1. solid Zn(C19H27N2)(Me) (C19H27N2 has SMILES c1ccc([N-]C2CCCCC2)c(=NC2CCCCC2)cc1), molecular crystal, space group P-1, 4 formula units per primitive cell: rev-vdW-DF2 ⟨Zn–N⟩ 1.982 angstrom, ⟨Zn–C⟩ 1.945 angstrom, shortest intermolecular carbon–hydrogen contact distance 2.69 angstrom, shortest intermolecular hydrogen–hydrogen contact distance 2.20 angstrom, shortest intermolecular carbon–carbon contact distance 3.36 angstrom, shortest intermolecular zinc–carbon contact distance 3.53 angstrom
2. gaseous Ru(Me-amd)2(CO)2⁻, anion of: dicarbonylbis(N,N'-dimethylacetamidinato)ruthenium: ωB97M-V//ωB97X-D3(BJ) 2S+1 (ground state) 2
3. atomic fluorine occupying a subsurface interstice of the stepped Mo(321) facet, least tightly bound of 3 adsorbed F per cell (5.4 per nm²), incorporated at its most favorable site up to 2.15 Å into the slab, with the others kept on the surface: BEEF-vdW on rescaled rev-vdW-DF2 geometries (remark: the same calculation in rev-vdW-DF2 missed its lab check on pure metals) energy referenced to fluorine adsorbed on the surface 5.44 eV
4. cubic RuAl (No. 221), free-standing [110] nanowire (d = 0.8 nm), 16 atoms per unit cell, composition Al8Ru8: r2SCAN meta-GGA (remark: this method missed its lab check on elements' work functions; magnetic here, unlike the bulk, perhaps spuriously) work function 4.26 eV